formula, space group, theory, result
Zr2TaTe6 (zirconium tantalum telluride), "C2/m, monoclinic", r2SCAN+rVV10, average Bader volume per Zr atom 14.9 Å³; average Bader volume per Ta atom 16.2 Å³; average Bader volume per Te atom 36.7 Å³
Ca3Sc2Bi4 intermetallic, "C2/m, monoclinic", r2SCAN+rVV10, average Bader volume per Ca atom 16.0 Å³; average Bader volume per Sc atom 14.1 Å³; average Bader volume per Bi atom 49.8 Å³
Li4GeIrO6, "C2, monoclinic", r²SCAN, average Bader volume per Li atom 2.9 Å³; average Bader volume per Ge atom 6.1 Å³; average Bader volume per Ir atom 12.2 Å³; average Bader volume per O atom 12.7 Å³
RbPb2PuO6, R3, r2SCAN+U, average Bader volume per Rb atom 25.3 Å³; average Bader volume per Pb atom 23.4 Å³; average Bader volume per Pu atom 13.4 Å³; average Bader volume per O atom 16.4 Å³
Ba2CoGe2O7, P-421m, r2SCAN+U, average Bader volume per Ba atom 24.9 Å³; average Bader volume per Co atom 12.0 Å³; average Bader volume per Ge atom 8.5 Å³; average Bader volume per O atom 16.7 Å³
NaTlCa2Cl8, P2/m, r2SCAN+rVV10, average Bader volume per Na atom 9.2 Å³; average Bader volume per Tl atom 17.8 Å³; average Bader volume per Ca atom 13.2 Å³; average Bader volume per Cl atom 33.0 Å³
Mg3Ag12Ga, P4/mmm, r²SCAN, average Bader volume per Mg atom 6.2 Å³; average Bader volume per Ag atom 20.2 Å³; average Bader volume per Ga atom 15.8 Å³
Fr3(NH3)4F3, I-43d, r²SCAN, average Bader volume per Fr atom 39.8 Å³; average Bader volume per N atom 19.9 Å³; average Bader volume per H atom 3.0 Å³; average Bader volume per F atom 16.3 Å³
CoRuIr2O8 (cobalt ruthenium iridium oxide), "Cmmm, orthorhombic", r2SCAN+U, average Bader volume per Co atom 8.4 Å³; average Bader volume per Ru atom 10.3 Å³; average Bader volume per Ir atom 11.5 Å³; average Bader volume per O atom 10.5 Å³
Tl3Np3ZrS8, R-3m, r2SCAN+rVV10, average Bader volume per Tl atom 30.8 Å³; average Bader volume per Np atom 20.9 Å³; average Bader volume per Zr atom 12.9 Å³; average Bader volume per S atom 29.6 Å³
Sr2TiO4, P21/c, r²SCAN, average Bader volume per Sr atom 17.0 Å³; average Bader volume per Ti atom 8.2 Å³; average Bader volume per O atom 16.5 Å³
ScRhSi2 (scandium rhodium silicide), "Pnma, orthorhombic", r²SCAN, average Bader volume per Sc atom 10.4 Å³; average Bader volume per Rh atom 19.1 Å³; average Bader volume per Si atom 15.5 Å³
LaPd2Al3 intermetallic, "P6/mmm, hexagonal", r²SCAN, average Bader volume per La atom 21.7 Å³; average Bader volume per Pd atom 24.8 Å³; average Bader volume per Al atom 13.4 Å³
K8TiP4 (potassium titanium phosphide), "Fd-3m, cubic", r2SCAN+rVV10, average Bader volume per K atom 23.6 Å³; average Bader volume per Ti atom 11.6 Å³; average Bader volume per P atom 46.6 Å³
Sc4Pd3Au intermetallic, "R-3m, rhombohedral", r²SCAN, average Bader volume per Sc atom 10.9 Å³; average Bader volume per Pd atom 24.9 Å³; average Bader volume per Au atom 27.7 Å³
Sr2Os3B5 (strontium osmium boride), "C2, monoclinic", r²SCAN, average Bader volume per Sr atom 18.0 Å³; average Bader volume per Os atom 20.2 Å³; average Bader volume per B atom 9.9 Å³